r²SCAN gives Rh at the Be position in wurtzite beryllia [P63mc] (sublattice concentration 1/18) a total magnetization of the cell of 3 μ_B.
r²SCAN+SOC gives the (11-20) face of rhombohedral magnesium zirconium trioxide (MgZrO3) [R-3] (10.7 Å thin film) an electron affinity (EA) of 2.55 eV.
r²SCAN gives a neutral In vacancy in BaAg2InSe4 [I-42m] (32-atom cell) a DOS within ~0.4 eV of EF of 0.386 states/eV per atom.
GGA-PBEsol gives the (11-20) face of hexagonal NbCuSe2 [P63mc] (3.5 Å thin film) a surface energy γ of 0.97 J/m2.
vdW-DF gives the (11-20) surface of ScAgSn [P-6m2] (11.7 Å film) (remark: doubtful: it includes the strain energy of another functional's geometry) a surface energy γ of 0.90 J/m2.
PET-MAD-S 1.6 (machine-learned potential) gives the (110) surface of Ti2MoPd [Fm-3m] (11.0 Å film) a surface energy γ of 2.54 J/m2.
r²SCAN predicts that the (11-20) face of trigonal potassium hexahydridosilicate (7.9 Å thin film) has an electron affinity (EA) of 2.11 eV.
mBEEF gives the (11-20) face of rhombohedral CdAlSbSe [R3m] (6.5 Å thin film) an IP of 5.63 eV.
DD-RSH-CAM gives In at the Pb position in rhombohedral MgPbF6 [R-3] (sublattice concentration 1/4) (remark: doubtful: the run may have ended in a false, metastable or unconverged electronic or spin state) a calculated widest band gap in the vicinity of the Fermi level of 6.524 eV, a calculated gap between the highest occupied and lowest unoccupied levels of 0.000 eV and a maximum local spin moment of 0.179 μ_B.
GFN1-xTB (tight binding) predicts that Ga2Al2BP5 [Cm] has a K0 of 79 GPa.
DFT-LDA predicts that Ag substituting for Pt in LaPtAs [P63/mmc] (1 in 8) (remark: doubtful: it includes the strain energy of another functional's geometry) has a ΔE_sub of 1.45 eV.
Hartree-Fock predicts that monoclinic Pb4Sn3S4Se3 [Cm] (remark: doubtful: the cells may differ in a second way, such as a distortion that only some of them made, so their differences needn't come from the stated change) has a calculated widest band gap in the vicinity of the Fermi level of 4.369 eV and a calculated gap between the highest occupied and lowest unoccupied levels of 4.369 eV.
r²SCAN+SOC predicts that the neutral Sc vacancy in orthorhombic ScGe3 [Cmcm] (32-atom supercell, Ge-rich conditions) (remark: doubtful: it includes the strain energy of another functional's geometry) has an energy of formation of 2.11 eV.
optB88-vdW predicts that the neutral Ru vacancy (next to 7 Ti and 1 W) in rhombohedral Ti3WRu4 [R-3m] (32-atom host supercell) has a DOS within ~0.4 eV of EF of 0.943 states/eV per atom.
r²SCAN-L predicts that a neutral Cu interstitial in CuSbF6 [Fm-3m] (32-atom cell) has a DOS within ~0.4 eV of EF of 0.228 states/eV per atom, a total magnetization of the cell of 0.001 μ_B and a maximum local spin moment of 0.000 μ_B.
HSE gives Mn at the Ti position (site 1 of 2) in hexagonal Ti4ZnInO2 [P-6m2] (sublattice concentration 1/16) (remark: doubtful: the cells may be in different spin or electronic states, so their differences needn't come from the stated change) a DOS within ~0.4 eV of EF of 0.315 states/eV per atom.
r²SCAN predicts that Bi substituting for Ni in NiAl2O4 [I41/amd] (1 in 4) has a DOS within ~0.4 eV of EF of 0.168 states/eV per atom, a near-EF spin polarization of -100 %, a total magnetization of the cell of 5 μ_B and a maximum local spin moment of 1.504 μ_B.
r²SCAN gives Zn substituting for Cu in Cu2HgGeSSe3 [Cm] (1 in 8) a unit-cell edge length a of 8.109 Å, a lattice constant b of 8.222 Å, a cell parameter along the c axis of 6.775 Å, an average distance from the dopant site to its 4 nearest neighbors of 2.449 Å and an atomic volume change ΔΩ/Ω0 of 1.614 %.
SevenNet-l3i5+D3(BJ) (machine-learned potential) gives monoclinic InGaAl2O6 [C2/c] a formation energy of -2.34 eV/atom.
GGA-PBEsol gives cubic NaCaCoH6 [F-43m] an effective mass of electrons of 0.66 m_0.
r²SCAN predicts that N at the O position in tetragonal LuSb2O4Cl [P4/mmm] (sublattice concentration 1/16) has a unit-cell edge length a of 3.748 Å, a cell parameter along the c axis of 8.760 Å, an average distance from the dopant site to its 4 nearest neighbors of 2.185 Å and an atomic volume change ΔΩ/Ω0 of 0.227 %.
HSE gives the (001) face of triclinic Cu7GaAl4 [P-1] (6.3 Å thin film) (remark: doubtful: it includes the strain energy of another functional's geometry) a surface energy γ of 1.04 J/m2.
GGA-PBEsol gives Rh substituting for Zr in cubic BaZrO3 [Pm-3m] (1 in 7) a total magnetization of the cell of 0.999 μ_B and a maximum local spin moment of 0.581 μ_B.
HLE17 predicts that the (101) surface of CaSnS2 [P4/nmm] (7.6 Å film) has an IP of 6.21 eV.